Within DFT-r2SCAN, an O atom (bonded to 3 In and 1 Zn; 3.31 Å from the defect) at interstitial H (charge +1; as a hydroxyl; nearest metals In at 2.4 Å, In at 2.7 Å, Zn at 2.8 Å, Ga at 2.8 Å and In at 2.9 Å) in InGaZnO4 with an amorphous structure (remark: not checked against measurements; a learned potential made the glass; without the cell's charged background, about 0.2 eV higher per unit of positive charge; with the core hole its sign may differ) is found to have an initial-state O 1s binding-energy shift (relative to its element's mean in the defect-free film) of -0.03 eV and an initial-state O 1s binding-energy shift (relative to the same atom without the defect) of 0.14 eV.